Crystal	Symmetry	Case	Method	Substitution energy E_sub [eV]
CaAu2AgZn2	P-3m1	Ga substituting for Zn, 1 in 12	HSE06 hybrid DFT	-0.24
hexagonal Ti3VC2	P63/mmc	Mn dopant on a vanadium site, on 1 of 8 sublattice sites	SevenNet-0 (machine-learned potential)	-0.36
monoclinic Cu2CdGeSe2Te2	C2	Fe dopant on a Ge site, on 1 of 4 sublattice sites	r2SCAN meta-GGA	0.27
K2ScRuO6	Fm-3m	Ca substituting for Sc, 1 in 4	PET-OMAD-S (machine-learned potential)	3.18